DFT results

Formula  Functional  Remark  Activation barrier from the adsorbed reactant [eV]
SiN(CH3)2* → N(CH3)2* + Si* on Mo(321)  rev-vdW-DF2  this method missed its lab check  0.45